DFT results

1. Cd3 Mg1 S1 Te3 (#160), (11-20)-oriented surface, 11.2 Å thick: hybrid DFT (HSE06) conduction band minimum below the vacuum level 3.7 eV
2. In3 Ru1 Y1 (#221), neutral In_i, 30 atoms per supercell, pure elements as reference: DFT (r2SCAN) ΔEf 2.9 eV
3. Y2PbTe4 (C2/m), (001) surface, 20.4 Å film: DFT (LDA) conduction band minimum below the vacuum level 5.2 eV
4. HfZrAs2S2 (C2), Ge substituting for As, 1 in 10: DFT (PBEsol) density of states within about 0.4 eV of the Fermi energy 0.203 states/eV per atom
5. Mg1 Ni2 Zr1 (#225), (110)-oriented surface, 8.7 Å thick: DFT (PBEsol) surface energy 1.6 J m⁻²
6. Au2 Cu1 (#139): DFT (PBEsol) (remark: doubtful: the cells may differ in a second way, such as a distortion that only some of them made, so their differences needn't come from the stated change) density of states within about 0.4 eV of the Fermi energy 0.283 states/eV per atom
7. Sc4Ru3Si (P4/mmm): r2SCAN+SOC density of states within about 0.2 eV of the Fermi energy 0.487 states/eV per atom
8. ordered Ta0.5Nb0.5W3 (#65), neutral V_Nb, periodic cell with 32 atoms: DFT (r2SCAN) density of states within about 0.4 eV of the Fermi energy 0.497 states/eV per atom
9. K2 Pt1 (#225), (311)-oriented surface, 11.3 Å thick: DFT (PBEsol) conduction band minimum below the vacuum level 2.2 eV
10. NbW2S3Te3 (Cm): hybrid DFT (HSE06) density of states within about 0.2 eV of the Fermi energy 0.283 states/eV per atom
11. Ba1 Pt3 (#166): vdW-DF3-opt1 (remark: doubtful: it includes the strain energy of another functional's geometry) heat of formation -0.6 eV atom⁻¹
12. Lu1 S3 Y1 (#63), (110)-oriented surface, 3.6 Å thick: DFT (PBEsol) calculated bandgap energy 1.0 eV
13. Mg4CdHgZn2Se8 (Pm): DFT (PBEsol) atomic volume 26 Å³ per atom
14. Ni1 Ru2 Sc3 (#123), Mn_Ni, 1 out of 4: DFT (PBEsol) density of states within about 0.4 eV of the Fermi energy 0.581 states/eV per atom, spin polarization near the Fermi level -15.99 %, net magnetic moment of the simulation cell (spin only) 3.402 μ_B, highest spin moment of any atom 3.288 μ_B
15. Bi5 Sb1 Se3 Te6 (#8), two-dimensional crystal, 2-layer: rev-vdW-DF2 (remark: doubtful) ionization energy 5.5 eV
16. CaMgAl (P-62m), (10-10) surface, 20.3 Å film: DFT (r2SCAN) (remark: doubtful) density of states within about 0.2 eV of the Fermi energy 0.581 states/eV per atom
17. magnesium boron nitride (#123), (110)-oriented surface, 4.4 Å thick: DFT (r2SCAN) ionization energy 4.3 eV
18. Fe13Ga3 (Amm2): PBEsol+DMFT maximum long-time d-shell magnetic moment in the paramagnetic phase 2.291 μ_B, maximum instantaneous local moment of a d shell 2.590 μ_B
19. Sn3Ge3Si2 (Pmm2), Tl substituting for Sn (next to 4 Si), 1 in 12: DFT (PBEsol) substitutional energy 0.8 eV
20. Fe2 Ni3 Pt3 (#47), neutral B_i, 32 atoms per supercell, pure elements as reference: SevenNet-0 (machine-learned potential) ΔEf 0.1 eV
21. yttrium nickelate (#62), (001)-oriented surface, 5.1 Å thick: DFT (LDA) (remark: doubtful: it includes the strain energy of another functional's geometry) surface energy 1.7 J m⁻²
22. L10 NiMn: r2SCAN+rVV10 density of states within about 0.4 eV of the Fermi energy 0.501 states/eV per atom, spin polarization near the Fermi level -38.47 %, highest spin moment of any atom 3.845 μ_B, atomic orbital magnetic moment (most magnetic element) 0.007 μ_B
23. SrZn2Al5 (Immm), (010) surface, 14.6 Å film: hybrid DFT (HSE06) (remark: doubtful: it includes the strain energy of another functional's geometry) surface energy 0.9 J m⁻²
24. Hf4GaAsN2 (P-6m2), neutral Ga-on-Hf antisite (site 2 of 2), 32-atom cell, from the pure elements: PET-MAD-S 1.6 (machine-learned potential) ΔEf 2.8 eV
25. Cl4 Cs2 F2 Mn1 (#139), neutral H_i, periodic cell with 36 atoms: optPBE-vdW calculated largest energy gap near the Fermi level 0.586 eV, calculated HOMO-LUMO energy gap ΔEHL 0.586 eV
26. Co2 Fe7 (#164): DFT (PBEsol) unit-cell parameter a 3.965 angstrom, c lattice constant 7.280 angstrom, ρ 8.524 g/cm3, mean nearest-neighbor separation 2.418 angstrom, minimum distance between any two atoms 2.415 angstrom
27. Fe1 Pt3 (#123), Ni_Fe, 1 out of 8: r2SCAN+rVV10 density of states within about 0.4 eV of the Fermi energy 0.757 states/eV per atom, spin polarization near the Fermi level 5.71 %, net magnetic moment of the simulation cell (spin only) 2.881 μ_B, highest spin moment of any atom 3.600 μ_B
28. Bi3 Sb1 Te2 (#15): SevenNet-0 (machine-learned potential) (remark: doubtful: it relaxed to a cell whose proportions differ from the given one's by over 8%) atomic volume 34 Å³ per atom
29. polar orthorhombic zirconia, In_Zr, 1 out of 8: MACE-MPA-0 (machine-learned potential) substitutional energy 6.7 eV
30. Co1 Sc5 (#12), (100)-oriented surface, 10.1 Å thick: HSEsol electron work function 3.2 eV
31. Ge2 Ni1 Zr1 (#129), neutral V_Zr, 32 atoms per supercell, pure elements as reference: BLYP (remark: doubtful: it includes the strain energy of another functional's geometry) ΔEf 2.5 eV
32. Ge2 Hf3 Si1 Ti3 (#189): hybrid DFT (HSE06) (remark: doubtful: it includes the strain energy of another functional's geometry) heat of formation -0.8 eV atom⁻¹